oxidative addition reaction Ru(C6H6) + HCl → RuH(C6H6)Cl in the gas phase
functional: PW6B95-D3(BJ)//ωB97X-D3(BJ) (ωB97X-V for some structures)
remark: the same calculation in ωB97M-V missed its lab check on transition metals' reaction enthalpies
Δ_rH(298 K): -220.7 kJ mol⁻¹